{"formula": "amorphous InGaZnO4 of low density (5.53 g/cm³)", "case": "O atom (neighbours Ga at 1.82 Å (which has 4 O), In at 2.04 Å (5 O), In at 2.26 Å (4 O); 3.21 Å from the defect) at an O vacancy (charge 0; the missing O was bonded to 2 In and 1 Ga; nearest metals In at 1.9 Å, In at 2.0 Å, Ga at 2.9 Å, Zn at 3.9 Å and Zn at 4.0 Å)", "xc": "r2SCAN with half a core hole", "remark": "such values missed their lab check; a learned potential made the glass", "O K-edge XANES onset shift (same atom, with defect minus without) [eV]": -0.26, "shift in the center of gravity of the O K-edge absorption relative to the same atom without the defect [eV]": -0.09}